Sr4Sb4Bi3P [I4mm, #107] | DFT (PBEsol) (remark: doubtful: the cell and its end members may not have kept one structure) | energy relative to the composition-weighted average of SrSbP and SrSbBi in their P4/nmm forms 28.39 meV/atom
Ga3As2Sb(100) slab [C2, #5], d_slab = 18.5 Å | DFT (PBEsol) | ionization potential 4.7 eV
AuSbTe2(11-20) slab [R3m, #160], d_slab = 8.3 Å | PBE+D3(BJ) | theoretical band gap 0.0 eV
3R-CuInO2, silicon-on-indium substitution (SiIn), 1-in-7 replacement | DFT (PBEsol) (remark: doubtful: it includes the strain energy of another functional's geometry) | substitutional energy -1.9 eV
Zr5SiSb3 [P63/mcm, #193], tin-on-antimony substitution (SnSb), 8.33% Sn doping | DFT (LDA) | cell parameter a 8.512 Å | c-axis length 5.748 Å | doped-site bond distance d_avg, averaged over the 13 nearest neighbours 3.156 Å | lattice volume change on a per-atom basis 0.091 %
In4Ga19GeAs24 [P3m1] | PBE+D3(BJ) | theoretical ε(lowest unoccupied) − ε(highest occupied) 0.000 eV
SnPt2S6, bromine-on-sulfur substitution (BrS) (next to 1 Pt and 2 Sn) in a sheet, 1-in-18 replacement | HSE03 (remark: doubtful) | theoretical maximum gap around the Fermi energy 1.268 eV
ZnAl2O4 [I41/amd, #141] | DFT (PBEsol) | cell parameter a 5.726 Å | c-axis length 8.097 Å
Cu4OSe(110) slab [P-43m, #215], d_slab = 6.6 Å | DFT (PBEsol) | average nearest-neighbour interatomic distance 1.940 Å | film thickness (nucleus to nucleus) 4.302 Å | shortest nearest-neighbor distance 1.861 Å
CdHgTe2 [P1] | HSE06@PBE | theoretical maximum gap around the Fermi energy 0.773 eV | theoretical ε(lowest unoccupied) − ε(highest occupied) 0.773 eV
Ga3AlIn2N6(10-10) slab [P31m, #157], d_slab = 4.9 Å | DFT (r2SCAN) | E_vac − E_CBM 4.2 eV
HgZnSSe [P3m1, #156] | PBE0 | theoretical maximum gap around the Fermi energy 2.160 eV | theoretical ε(lowest unoccupied) − ε(highest occupied) 2.160 eV
monoclinic Li2CO3 | MACE-MPA-0 (machine-learned potential) | heat of formation -2.1 eV per atom [experimental value: formation enthalpy = -1215.9 kJ/mol, or -2.1003 eV/atom (298 K)]
ordered In0.25Ga0.75Se [P3m1, #156], tin-on-indium substitution (SnIn) (site 2 of 2), 1-in-6 replacement | DFT (LDA) (remark: doubtful) | total spin magnetic moment of the cell 0.234 Bohr magnetons | largest single-site spin moment (m_max) 0.063 Bohr magnetons
Zn3SSeTe(11-20) slab [P3m1, #156], d_slab = 6.1 Å | DFT (PBE) | ionization potential 5.6 eV
La2C2IBr, neutral missing lanthanum atom (VLa) (5-fold site) in a sheet, 24-atom cell, chemical potentials of the pure elements | SevenNet-0 (machine-learned potential) | formation energy 3.1 eV
ordered Ta0.5Nb0.5C [R-3m, #166] | DFT (PBE) | cell parameter a 3.166 Å | c-axis length 15.51 Å
orthorhombic FeB4(010) slab, d_slab = 7.9 Å | DFT (r2SCAN) (remark: doubtful) | DOS near EF (about ±0.2 eV) 0.334 states/eV per atom
delafossite CuAlO2 [R-3m], Ge substituting for Al, under +0.8% of biaxial strain in the (0001) plane, 1 in 7 | DFT (r2SCAN) (remark: doubtful: it includes the strain energy of another functional's geometry) | substitutional energy 6.2 eV
Hf2Sn2Te3SSe4 [P1, #1] | DFT (r2SCAN) | heat of formation -0.6 eV per atom
Sr2Cu6P5 [I4/mmm], As substituting for P (site 3 of 3), 10% As | DFT (r2SCAN) | DOS near EF (about ±0.4 eV) 0.203 states/eV per atom
GeSi2N4 [Cc, #9], neutral missing germanium atom (VGe), cell size N_atoms = 28 | DFT (PBEsol) | total spin magnetic moment of the cell 4 Bohr magnetons | largest single-site spin moment (m_max) 0.463 Bohr magnetons
ordered Sn0.5Si0.5S2 [P-4m2, #115], neutral antisite silicon on the sulfur sublattice (SiS) (next to 2 Si), cell size N_atoms = 24 | hybrid DFT (HSE06) | theoretical maximum gap around the Fermi energy 1.020 eV | theoretical ε(lowest unoccupied) − ε(highest occupied) 1.020 eV
NiAl3 [Cmmm, #65], cadmium-on-aluminum substitution (CdAl) (next to 10 Al and 2 Ni), 1-in-24 replacement | DFT (r2SCAN) | DOS near EF (about ±0.4 eV) 0.411 states/eV per atom